Calculated properties

| compound | symmetry | method | surface energy σ [J/m^2] |
|---|---|---|---|
| SrSb4O11(21-30) surface | P6_322, no. 182 | DFT-r2SCAN | 1.38 |